Formula  Space group  System  Theory  Remark  Result
potassium thioarsenate  #217  -  r2SCAN meta-GGA  -  directionally averaged hole effective mass (harmonic mean) 1.518 m0
Cu2TiSe2Te  Imm2  -1.5% biaxial strain in the (001) plane  DFT-LDA  doubtful  directionally averaged hole effective mass (harmonic mean) 0.545 m0
C3H5N3O8  #36  -  HSE06+D3(BJ)  doubtful  directionally averaged hole effective mass (harmonic mean) 4.571 m0
Al4BrClI2S4  #1  -  HSE06+D3  doubtful  directionally averaged hole effective mass (harmonic mean) 0.708 m0
C6H14P4O4Te2  #2  (001) in-plane biaxial strain of +1.2%  r²SCAN+D3(BJ)  -  directionally averaged hole effective mass (harmonic mean) 2.331 m0
alpha-CdO4U  -  (0001) in-plane biaxial strain of +4.5%  DFT (PBEsol)  -  directionally averaged hole effective mass (harmonic mean) 1.994 m0; E(ε) − E(0) 27.34 meV/atom; average of the two in-plane principal stresses (tension taken as positive) 7.122 GPa
BaLiBi  P63/mmc  -  r2SCAN meta-GGA  -  directionally averaged hole effective mass (harmonic mean) 0.204 m0
silver dicyanamide  #63  ε = +2% along [001], all other strain components zero  TASK  doubtful  directionally averaged hole effective mass (harmonic mean) 1.082 m0
BiLi9Sb2  #71  (001) in-plane biaxial strain of +1.5%  DFT (PBEsol)  -  directionally averaged hole effective mass (harmonic mean) 0.262 m0; E(ε) − E(0) 2.105 meV/atom; average of the two in-plane principal stresses (tension taken as positive) 1.242 GPa
GaSc2N3  Imm2  -  r2SCAN meta-GGA  doubtful  directionally averaged hole effective mass (harmonic mean) 2.686 m0
Ag4Ba2S5SeSn2Te2  #1  -  HLE16  -  directionally averaged hole effective mass (harmonic mean) 0.656 m0
nitrogen  #194  (0001) plane strained biaxially by +2%, remaining dimensions unchanged  HSE06+D3  doubtful  directionally averaged hole effective mass (harmonic mean) 3.384 m0
Lu2MgO4  #64  -  mBJ  doubtful  directionally averaged hole effective mass (harmonic mean) 2.518 m0
Ba2MnP2O8  C2/m  -  r2SCAN meta-GGA  doubtful  directionally averaged hole effective mass (harmonic mean) 1.960 m0
Pb3Ti2O5F4  I4/mmm  at 16 GPa  r2SCAN meta-GGA  -  directionally averaged hole effective mass (harmonic mean) 0.796 m0
La2NbO8Ta  #5  -  TASK  doubtful  directionally averaged hole effective mass (harmonic mean) 1.936 m0
beta-tellurium trioxide  -  ε = -2.4% along [0001], all other strain components zero  r2SCAN meta-GGA  -  directionally averaged hole effective mass (harmonic mean) 2.589 m0; E(ε) − E(0) 6.305 meV/atom; uniaxial stress (+ tensile, − compressive) -7.368 GPa
Cl4H2Sn2  #14  P = 1 GPa  r²SCAN+rVV10  -  directionally averaged hole effective mass (harmonic mean) 1.709 m0
In3Ga5P5As3  Pmm2  -  r2SCAN meta-GGA  -  directionally averaged hole effective mass (harmonic mean) 0.193 m0; median optical transition energy 4.460 eV
F2Li2SSr2Te  #99  -  DFT-LDA  -  directionally averaged hole effective mass (harmonic mean) 0.675 m0
FeLiMgO3  #44  +0.75% strain applied along the [001] axis  DFT (PBEsol)  doubtful: it relaxed to a cell whose proportions differ from the given one's by over 8%  directionally averaged hole effective mass (harmonic mean) 1.546 m0; max. atomic spin moment m_s 3.808 μB; E(ε) − E(0) 0.253 meV/atom; uniaxial stress (+ tensile, − compressive) 1.546 GPa
F5KPb2  #139  -  r²SCAN+rVV10  -  directionally averaged hole effective mass (harmonic mean) 1.444 m0; shear modulus (VRH average) 21.89 GPa; polycrystalline Young's modulus (Hill) 54.88 GPa; C11 108.4 GPa; C12 28.16 GPa
CaBaP2Te3Se3  P1  -  DFT-LDA  doubtful: it relaxed to a cell whose proportions differ from the given one's by over 8%  directionally averaged hole effective mass (harmonic mean) 0.690 m0
chromium selenide bromide  #12  fixed CrTeBr cell  HSE06 hybrid DFT  doubtful  directionally averaged hole effective mass (harmonic mean) 1.605 m0